Formula; Symmetry; Case; Method; Seebeck coefficient with 10²⁰ electrons per cm³ at 600 K from the bands alone [μV/K]; Conductivity mass with 10²⁰ electrons per cm³ at 600 K [mₑ]; Complexity factor with 10²⁰ electrons per cm³ at 600 K; Peak power factor with electrons at 600 K for 10 fs [μW/(cm K²)]; Peak power factor with electrons at 600 K for 10 fs along the best axis [μW/(cm K²)]; Ratio of the best axis's peak power factor with electrons at 600 K to the worst axis's at that doping
Bi4Te3Se3; R3m; temperature: 600, bands: hse06, doping: 20; Boltzmann transport at a constant relaxation time (r2SCAN's bands fitted to HSE06's, with spin-orbit coupling); -83; 0.41; 0.7; 4.1; 6.2; 239.7